Calculated properties

We ran G0W0@ωB97X-D3(BJ)//ωB97X-D3(BJ) on gaseous CrCp(CO)(NO) (name: carbonyl(cyclopentadienyl)(nitrosyl)chromium) (remark: not checked against measurements; spin-contaminated) and found that its ionization energy of occupied level 13, counted from the highest, degenerate levels grouped is 14.9 eV, its ionization energy of occupied level 14, counted from the highest, degenerate levels grouped is 15.2 eV, its ionization energy of occupied level 15, counted from the highest, degenerate levels grouped is 15.5 eV, its ionization energy of occupied level 16, counted from the highest, degenerate levels grouped is 16.0 eV, its ionization energy of occupied level 17, counted from the highest, degenerate levels grouped is 16.4 eV and its ionization energy of occupied level 18, counted from the highest, degenerate levels grouped is 17.9 eV.

When gaseous Hf(SiMe3)(OMe)3 (name: trimethoxo(trimethylsilyl)hafnium) is calculated with G0W0@ωB97X-D3(BJ)//ωB97X-D3(BJ) (remark: not checked against measurements), the ionization energy of occupied level 13, counted from the highest, degenerate levels grouped is 21.4 eV, the ionization energy of occupied level 14, counted from the highest, degenerate levels grouped is 21.9 eV, the ionization energy of occupied level 15, counted from the highest, degenerate levels grouped is 22.3 eV and the ionization energy of occupied level 16, counted from the highest, degenerate levels grouped is 30.1 eV.